Compound & Symmetry & Functional & Mean plasma frequency [eV] \\
\hline
Al2NiZr5 & I4/mcm & r2SCAN+rVV10, from the Fermi surface & 2.63 \\
Al6Li5H4 & R-3m & r2SCAN+rVV10, from the Fermi surface & 5.68 \\
SrTe2I & Cmcm & r2SCAN+rVV10, from the Fermi surface & 6.01 \\
CsRh2S2 & I4/mmm & r2SCAN, from the Fermi surface & 3.65 \\
ZnCaSi & P63/mmc & r2SCAN+rVV10, from the Fermi surface & 1.55 \\
Mo5TiP2 & I222 & r2SCAN, from the Fermi surface & 2.36 \\
ZrTe2Se & P21/m & r2SCAN, from the Fermi surface & 2.15 \\
LiIrAl2 & Fm-3m & r2SCAN, from the Fermi surface & 7.32 \\
Mn3RuN & Pm-3m & r2SCAN, from the Fermi surface & 2.85 \\
SnCuPdMn & R-3m & r2SCAN, from the Fermi surface & 5.74 \\
La3P2I & P-3m1 & r2SCAN+rVV10, from the Fermi surface & 2.84 \\
Cd6Rb & P-31m & r2SCAN+rVV10, from the Fermi surface & 5.31 \\
Ca3Sr2Ge3 & I4cm & r2SCAN, from the Fermi surface & 0.46 \\
Y2La3Si3 & P63/mcm & r2SCAN, from the Fermi surface & 1.98 \\
Mo6AgS8 Chevrel phase & - & r2SCAN, from the Fermi surface & 1.72 \\
Fe2IrPt & I4/mmm & r2SCAN, from the Fermi surface & 4.72 \\
In5Hf2 & P4/mbm & r2SCAN, from the Fermi surface & 3.35 \\
Sc3P & Pnma & r2SCAN, from the Fermi surface & 1.13 \\
Ru3Hf2ScSi3 & Amm2 & r2SCAN+rVV10, from the Fermi surface & 3.81 \\
PdZr2N & Cmcm & PBEsol, from the Fermi surface & 3.97 \\
Zr3AuN & I4/mcm & r2SCAN+rVV10, from the Fermi surface & 2.78 \\
L12 Fe3Ni & Pm-3m & r2SCAN, from the Fermi surface & 7.14 \\
Cu4SrP2 & R-3m & r2SCAN, from the Fermi surface & 2.90 \\
Ga7Rb & R-3m & r2SCAN, from the Fermi surface & 2.50 \\